Simulation summary

crystal	space group	method	remark	result
Pr2CBr	P63/mmc	r2SCAN	4f moments left out	magnetization M 0.0 μ_B/atom
alpha-yttrium fluorosulfide	P4/nmm	r2SCAN	-	in-plane strain for the best match to the Si(001) substrate without symmetry breaking 1.8 %; minimum matching area on Si(001) within 2% lattice mismatch 15 Å²; misfit strain for the best simple lattice match to Si(001) 1.8 %
Th2CBr	P63/mmc	r2SCAN	-	average volume per atom 23 A^3/atom
SrSi(BO3)2	I-42d	r2SCAN	-	misfit strain ε on Ge(001) (optimal simple match with symmetry preserved) 4.6 %